{"formula": "m-HfO₂", "case": "Sn_Hf–Ta_Hf complex, total magnetic moment 0 μB for q = +1 and 1 μB for q = 0, metastable configuration at q = 0", "xc": "HSE06 hybrid DFT", "remark": "one charge is never the lowest (negative U); the host also self-traps holes; such energies were too low in their lab check", "vertical emission energy if radiative (hole capture at charge 0) [eV]": 3.74, "vertical photoionization energy (hole release from charge +1) [eV]": 5.42}
{"formula": "monoclinic Ga₂O₃", "case": "Ca_Ga–Vac_Ga complex, on Ga bonded to 4 O at 1.84 Å on average and Ga bonded to 6 O at 2.00 Å on average, magnetization 1 μB per cell at charge -1 and 0 μB per cell at charge -2", "xc": "HISS", "remark": "one charge is never the lowest (negative U); such values missed their lab check", "vertical emission energy if radiative (electron capture at charge -1) [eV]": 0.44, "vertical photoionization energy (electron release from charge -2) [eV]": 4.12}
{"formula": "alpha-Al₂O₃", "case": "Li_Al, spin magnetic moments of 1 and 0 μB in charge states +1 and 0, respectively", "xc": "DD-r2SCAN", "remark": "such values missed their lab check", "vertical emission energy if radiative (electron capture at charge +1) [eV]": 6.57, "vertical photoionization energy (electron release from charge 0) [eV]": 9.86, "vertical emission energy if radiative (hole capture at charge 0) [eV]": 0.29, "vertical photoionization energy (hole release from charge +1) [eV]": 3.58}